DFT results

TASK on r2SCAN geometries gives Zn2SnO4 (P4122) doped to 1.5×10²¹ cm⁻³ with Sb on the Zn sublattice (6.25% of sites) (periodic array of neutral dopants, site beside 4 O, at the undoped r2SCAN lattice, site symmetry 2, no spin-orbit coupling) (remark: not checked against measurements) a mean energy of the Sb p level in the conduction band (above the valence band edge) of 5.41 eV, a bottom of the Sb p level in the conduction band (above the valence band edge) of 4.96 eV, a top of the Sb p level in the conduction band (above the valence band edge) of 5.95 eV, a filling of the Sb p level in the conduction band of 0.0 % and a share on Sb of the Sb p level in the conduction band of 36 %.